Task: estimate the r²SCAN result for an ordered alloy formed by replacing 1 out of every 8 N atoms with F in titanium nitride TiN (space group Fm-3m) (neutral Ti8N7F cell of symmetry Fm-3m, in tension along [100], other stresses relaxed).
Answer: interatomic distance of the most elongated Ti-F neighbor pair at 12.5% strain in tension 2.718 angstrom, interatomic distance of the most elongated Ti-F neighbor pair at 15% strain in tension 2.797 angstrom and interatomic distance of the most elongated Ti-F neighbor pair at 17.5% strain in tension 2.877 angstrom